Simulation summary

harmonic transition-state theory on rev-vdW-DF2 predicts that the bond scission of adsorbed NH₂NH that gives NH₂N* and H* on molybdenum (110) (remark: this method missed its lab check on barriers) has a log10 of the forward rate constant in s⁻¹ at 200 °C of 4.3, a log10 of the forward rate constant in s⁻¹ at 300 °C of 6.0, a log10 of the forward rate constant in s⁻¹ at 400 °C of 7.1 and a common logarithm of the rate constant of the back reaction in s⁻¹ per site, at 300 °C and unit coverages of -1.2.
harmonic transition-state theory on optB88-vdW//rev-vdW-DF2 predicts that the CHCHO* fragmentation step giving HCO* + CH* on an Ru(101̄1) slab (remark: the same calculation in rev-vdW-DF2 missed its lab check on barriers) has a log10 of the forward rate constant in s⁻¹ at 200 °C of 6.2, a log10 of the forward rate constant in s⁻¹ at 300 °C of 7.5, a log10 of the forward rate constant in s⁻¹ at 400 °C of 8.4 and a common logarithm of the rate constant of the back reaction in s⁻¹ per site, at 300 °C and unit coverages of -0.2.